First-principles data

monoclinic ZrO2 (space group P21/c), Cl on O's site next to a vacancy of O, charge -2, spin 1/2, on the O site with 4 Zr at a mean 2.21 Å and the O site with 3 Zr at a mean 2.09 Å, about C1 symmetry, nucleus: Zr with 6 O at 2.08 to 2.28 Å, 3.28 Å from the atom with the most spin by DFT-HSE06 (remark: hardly checked against measurements for such a metal; the orbital term is left out, and may be large; the isotropic part lacks core polarization) → axial ⁹¹Zr hyperfine coupling b (A∥ = a + 2b) 4.31 MHz